tetragonal SnGa₂La₂ (P4/mbm, #127), Cd at the Sn position, 1/6 substitution by r2SCAN+SOC (remark: doubtful: it includes the strain energy of another functional's geometry) → substitution energy E_sub 0.61 eV
La2SiO5 (P21/c), Ti substituting for La (8-fold site), 1 in 8 by DFT (PBEsol) → substitution energy E_sub 3.97 eV
triclinic HgI₂Cl (P1, #1), Se at the I position (site 3 of 4), 1/16 substitution by r2SCAN+D4 (remark: doubtful: it includes the strain energy of another functional's geometry) → substitution energy E_sub 1.39 eV
MAX-phase GaMo₂C, Li at the Mo position, 1/16 substitution by r2SCAN meta-GGA → substitution energy E_sub -0.37 eV
L12 Pd3Sn (Pm-3m), Y substituting for Sn, 1 in 8 by r2SCAN+D3(BJ)-ATM → substitution energy E_sub -1.34 eV
rhombohedral Al₅In₂P₃As₄ (R3m, #160), S at the As position (site 3 of 4), 1/12 substitution by r2SCAN+SOC (remark: doubtful: it includes the strain energy of another functional's geometry) → substitution energy E_sub 0.55 eV
trigonal TaHf₂S₄Se₂ (P-3m1, #164), Sb at the S position (site 2 of 2), 1/16 substitution by optB86b-vdW (remark: doubtful: it includes the strain energy of another functional's geometry) → substitution energy E_sub 3.13 eV
tetragonal In₂TaTi₃ (P4/mmm, #123), Nb at the Ta position, 1/4 substitution by r2SCAN meta-GGA → substitution energy E_sub -0.10 eV